[LDA] ScCo2O6 (P-31m, trigonal) (remark: doubtful: it includes the strain energy of another functional's geometry): formation energy = -2.1 eV per atom
[HSEsol] Al2ZnPt2 (P-3m1, trigonal), under an applied pressure of 8 GPa: bulk modulus = 204 GPa
[PBEsol] AgK5As2 (R-3m, rhombohedral), fixed Rb5AgAs2 cell (remark: doubtful): hole mass (harmonic mean over directions) = 1.061 m_e
[PBEsol] InVO3 (P63/mmc, hexagonal): magnetic moment = 0.4 μB per atom